Formula; Space group; Case; Functional; Electron effective mass [electron masses]
Sc3InN4; C2/m; [001] axis strained uniaxially by -0.75%; PBE; 0.41